Ru(acac)2(CO)2 adsorbed on Ru(10-15) precovered with 5.9 O per nm², 1.69 nm² cell, acac: acetylacetonate; r2SCAN+rVV10//rev-vdW-DF2 (remark: the same calculation in rev-vdW-DF2 missed its lab check on clean surfaces; the layer rearranges into a higher form than its reference, and a lower one may exist; an adsorbed state may be short-lived; the search may have missed a lower arrangement of the layer); weakening of adsorption relative to the clean surface (positive if weaker): 1.67 eV
CH3OH on acac-precovered Ir(111) (3.1 acac/nm²), 1.61 nm² cell, acac: acetylacetonate; RPBE//rev-vdW-DF2 (remark: the same calculation in rev-vdW-DF2 missed its lab check on clean surfaces; the layer has a lower arrangement that the search missed; the search may have missed a lower arrangement of the layer; the clean surface's cell may differ in width; it binds differently on the clean surface); weakening of adsorption relative to the clean surface (positive if weaker): 0.11 eV
CH2OH adsorbed on (111)-oriented rhodium after prior adsorption of 1.9 C₅H₅ groups per nm², supercell area of 1.57 nm²; rev-vdW-DF2 (remark: this method missed its lab check on clean surfaces; the clean surface's cell may differ in width); weakening of adsorption relative to the clean surface (positive if weaker): 0.13 eV
Ru(acac) adsorbed on Al-terminated RuAl(100) precovered with 7.4 Al per nm², 1.61 nm² cell, acac: acetylacetonate; RPBE//rev-vdW-DF2 (remark: the same calculation in rev-vdW-DF2 missed its lab check on clean surfaces; the surface itself rearranges; the clean surface's cell may differ in width); weakening of adsorption relative to the clean surface (positive if weaker): -0.51 eV